{"formula": "K3CeSm3S8", "sg": "R-3m", "xc": "r2SCAN+rVV10", "ab-plane hole mass [m_0]": 1.1, "m*h,∥c [m_0]": 8.7}